Simulation summary

crystal & case & method & remark & (+1/0) charge transition level above the VBM of In0.5Ga0.5As [eV] \\
\hline
As dangling bond (backed by one Al, one Ga and one In) with added S near the interface of Al2O3 on As-terminated In0.5Ga0.5As(001) & 0.8 Å into the In0.5Ga0.5As from interface 2, the lower As-terminated (001) face of In0.5Ga0.5As against Al2O3 & TASK & one site in one model; one charge is only metastable; a lower structure may be missing; the passivant also bonds to other atoms; the same calculation in HSE06 missed its lab check & -0.13 \\